{"formula": "initially bare Cu(111), then modified (added Br: 1.5 per nm²)", "case": "recoil ejection of CuBr from the surface, kick along the outward normal to the group CuBr as a whole with ligands that it shared with its neighbours, which has 9 Cu-Cu and 2 Br-Cu bonds to the surface and whose Cu lies 2.02 Å below the highest atom, 0.66 nm² cell at 0 K, one trajectory after a recoil of 5.29 eV", "xc": "r2SCAN molecular dynamics", "instantaneous restoring force experienced by the CuBr moiety at time 217.18 fs [eV/Å]": 0.45, "instantaneous restoring force experienced by the CuBr moiety at time 282.95 fs [eV/Å]": 0.29}